At the r²SCAN level, NaCl-type thorium mononitride shows a formation energy from the elements of -1.73 eV atom⁻¹. Experiment gives it a formation enthalpy of -391.2 kJ/mol (298 K).